First-principles data

ferroelectric o-phase (Pca21) Hf<sub>0.5</sub>Zr<sub>0.5</sub>O<sub>2</sub> (001) layer between two grounded Mo (110) contacts, 8 cation planes thick, ordered alloy, at +2% biaxial strain, bcc Mo strained to fit the film, abrupt single-domain model, polarization counted from cubic fluorite, at the interface that the polarization points toward by r²SCAN+rVV10 (remark: not checked against measurements; the film reconstructed here) → areal density of contacts from the film's O to the electrode's Mo 13.3 per nm², shortest length of contacts from the film's O to the electrode's Mo 2.13 Å, mean length of contacts from the film's O to the electrode's Mo 2.23 Å, areal density of contacts from the film's Zr to the electrode's Mo 15.8 per nm², shortest length of contacts from the film's Zr to the electrode's Mo 2.73 Å, mean length of contacts from the film's Zr to the electrode's Mo 3.28 Å
a shorted capacitor of polar (Pca21) ZrO2 (001) between Mo-ended MoN(0001) electrodes, 8 cation planes thick, NiAs-type MoN strained to fit the film, abrupt single-domain model, polarization counted from cubic fluorite, at the interface that the polarization points toward by r²SCAN+rVV10 (remark: not checked against measurements; the electrode is strained by up to 7.6%) → areal density of contacts from the film's O to the electrode's Mo 7.5 per nm², shortest length of contacts from the film's O to the electrode's Mo 2.09 Å, mean length of contacts from the film's O to the electrode's Mo 2.10 Å, areal density of contacts from the film's Zr to the electrode's Mo 33.8 per nm², shortest length of contacts from the film's Zr to the electrode's Mo 2.90 Å, mean length of contacts from the film's Zr to the electrode's Mo 3.36 Å
short-circuited MoN(0001)/Hf<sub>0.5</sub>Zr<sub>0.5</sub>O<sub>2</sub>(001)/MoN(0001) capacitor with a polar Pca2_1 film and Mo-terminated electrodes, 8 cation planes thick, ordered alloy, NiAs-type MoN strained to fit the film, abrupt single-domain model, polarization counted from cubic fluorite, at the interface that the polarization points away from by r²SCAN+rVV10 (remark: not checked against measurements; the electrode is strained by up to 8.1%) → areal density of contacts from the film's O to the electrode's Mo 22.7 per nm², shortest length of contacts from the film's O to the electrode's Mo 2.16 Å, mean length of contacts from the film's O to the electrode's Mo 2.21 Å, areal density of contacts from the film's Hf to the electrode's Mo 11.4 per nm², shortest length of contacts from the film's Hf to the electrode's Mo 2.96 Å, mean length of contacts from the film's Hf to the electrode's Mo 3.55 Å